First-principles data

Y-In-Sn compound Y2InSn [P4/mmm] / r²SCAN / principal EFG component Vzz at the Y site: -1.02 ×10²¹ V/m² / quadrupole asymmetry parameter for yttrium: 0.54 / principal EFG component Vzz at the In site: -18.5 ×10²¹ V/m² / quadrupole asymmetry parameter for indium: 0.00 / magnitude of CQ(In): 345 MHz / max. NQR freq. (In): 57.5 MHz
1T-TaSe2 [P-3m1] / r²SCAN+rVV10 / Re εr at 633 nm wavelength: -1.1 / imaginary relative permittivity (2nk) at 633 nm: 4.7
RbAgScCl6 (rubidium silver scandium chloride) [C2] / r²SCAN+rVV10 shifted to the HSE06 gap / refractive index extrapolated to infinite wavelength: 1.85 / high-frequency relative permittivity: 3.43 / refractive index at a wavelength of 589 nm: 1.98 / zero-frequency electronic birefringence Δn(0): 0.261 / birefringence Δn at 589 nm: 0.632 / direct absorption onset at α = 1 μm⁻¹: 1.82 eV
SrPd4CuSn2 [R-3m] / r²SCAN / CIE 1976 lightness: 79 / redness (a*): 1 / CIELAB yellow-blue coordinate b*: 10 / CIELAB chroma C*: 10
Br1 Cs2 I5 Ti1 [I4mm] / r²SCAN+rVV10 shifted to the HSE06 gap / theoretical absorption onset relative to the band gap: 0.13 eV / direct absorption onset at α = 10 μm⁻¹: 2.18 eV / direct absorption coefficient at 589 nm: 6.5 per μm / limiting efficiency of a 0.5-micrometre-thick solar cell based on the direct absorption spectrum: 23.9 %
C18H17BrO2S [P-1] / HSE06 / theoretical energy band gap: 4.55 eV
In3Se4 [C2/m] / r²SCAN+rVV10 / imaginary dielectric function ε2 (interband only) at 3 eV: 7.7 / imaginary dielectric function ε2 (interband only) at 5 eV: 10
Ga2I3 [P21/c] / r²SCAN+rVV10 shifted to the HSE06 gap / RI at 589 nm (46° from the c axis): 2.50 / index of refraction at 13° to the a-axis for a wavelength of 589 nm: 2.54 / nb(589 nm): 2.57
Tl3Bi2AsTe6 [C2/m] / r²SCAN+rVV10 / Bader partial charge averaged over Tl sites: 0.43 e / Bader partial charge averaged over Bi sites: 0.81 e / Bader partial charge averaged over As sites: 0.29 e / Bader partial charge averaged over Te sites: -0.53 e
Pt-Au compound Pt5Au [P4/mmm] / r²SCAN / Re εr at 633 nm wavelength: -20 / imaginary relative permittivity (2nk) at 633 nm: 21
La-Co-Cu-Ga compound La2CoCuGa [P2_1/m] / r²SCAN / maximum local spin magnetic moment μ_spin within a sphere: 1.53 μ_B
YCuC (yttrium copper carbide) [C2/m] / r²SCAN / absorption cross section per unit volume of a small sphere in water from 400 to 700 nm: 21 μm²/μm³ / absorption cross section per unit volume of a small sphere in water from 700 to 1350 nm: 7.8 μm²/μm³
iron monoaluminide [R-3m] / r²SCAN / Bader partial charge averaged over Fe sites: -1.05 e / Bader partial charge averaged over Al sites: 1.05 e
F1 Mn6 O11 [C2] / r²SCAN+U / V/N: 9.5 Å³/atom
Ac4N3 (actinium nitride) [R-3m] / r²SCAN+rVV10 / nearest-neighbour Ac–N distance: 2.55 angstrom
Mg-Pt-Ga compound Mg4PtGa3 [Pmm2] / r²SCAN / Re εr at 633 nm wavelength: -8.6 / imaginary relative permittivity (2nk) at 633 nm: 33
Zr-Co compound Zr5Co3 [P6_3/mcm] / r²SCAN / principal EFG component Vzz at the Co site: 2.45 ×10²¹ V/m² / quadrupole asymmetry parameter for cobalt: 0.40 / magnitude of CQ(Co): 24.9 MHz / max. NQR freq. (Co): 5.24 MHz
LaMg3In2 [C2/m] / r²SCAN / La 5d electron count per atom (filled states): 2.4 / DOS-weighted average of E − EF over occupied La 5d states: -1.83 eV / La 4f electron count per atom (filled states): 0.1 / DOS-weighted average of E − EF over occupied La 4f states: -1.13 eV / In 5s electron count per atom (filled states): 1.4 / DOS-weighted average of E − EF over occupied In 5s states: -5.77 eV
CaLa2Y6 [P-1] / r²SCAN / magnetic moment: 0.00 μB per atom
Tl2CeNpO6 [Fm-3m] / r²SCAN+U / heat of formation: -2.52 eV per atom
Ge1 Ni1 P3 [Cc] / r²SCAN / principal EFG component Vzz at the Ni site: 1.98 ×10²¹ V/m² / quadrupole asymmetry parameter for nickel: 0.58 / magnitude of CQ(Ni): 7.78 MHz / max. NQR freq. (Ni): 4.10 MHz / principal EFG component Vzz at the Ge site: 6.78 ×10²¹ V/m² / quadrupole asymmetry parameter for germanium: 0.23
RbCaAlS3 [Cmcm] / r²SCAN+rVV10 / heat of formation: -1.78 eV per atom
Cs2 H3 O8 P1 Se1 [P2_1/c] / r²SCAN / bulk/shear modulus ratio: 2.85 / longitudinal sound velocity: 2.96 km s⁻¹ / transverse acoustic velocity: 1.45 km s⁻¹ / average speed of sound: 1.63 km s⁻¹ / characteristic Debye temperature Θ: 191 K / minimal lattice thermal conductivity (k_min): 0.51 W/mK
Mn1 O8 P2 Zn2 [P-1] / r²SCAN+U / bulk/shear modulus ratio: 2.33 / longitudinal sound velocity: 5.81 km s⁻¹ / transverse acoustic velocity: 3.03 km s⁻¹ / average speed of sound: 3.39 km s⁻¹ / characteristic Debye temperature Θ: 449 K / minimal lattice thermal conductivity (k_min): 1.3 W/mK